Calculations on an O atom (bonded to 3 Ga; 2.92 Å from the defect) at an O vacancy holding one H (charge +1; as H on metal; the missing O was bonded to 2 Ga and 1 Zn; nearest metals Ga at 1.8 Å, Zn at 2.1 Å, Ga at 2.7 Å, Ga at 3.6 Å and Ga at 3.6 Å) in amorphous Ga-Zn oxide (Ga:Zn = 2:1) with LAK on r²SCAN geometries (remark: such values missed their lab check; a learned potential made the glass) yield a nuclear quadrupole coupling constant C_Q of ¹⁷O of 5.59 MHz.